transition-state theory on optB88-vdW//r²SCAN+rVV10 (no better than guessing on published processes) predicts that the initial uptake of tricarbonyl(trimethylenemethane)ruthenium after the inhibitor acetylacetone (enol) (100 Pa; a layer with a one-molecule gap in each cell wherever it stays) on bare Pt(111) surface relative to amorphous SiO$_{2}$ with 4.1 OH nm⁻² (p$_{precursor}$ = 10 Pa) (remark: r2SCAN+rVV10 missed its lab check on sticking probabilities; first steps on ideal surfaces, not a film's selectivity; one patch of a glass that a learned potential made; the reference surface relaxed to a lower form; the slab has a lower form; this approach missed its lab check on selectivity; uptake on Pt(111) may be too high) has a log10 uptake rate on Pt(111) minus log10 uptake rate on SiO$_{2}$ at 150 °C of 4.6.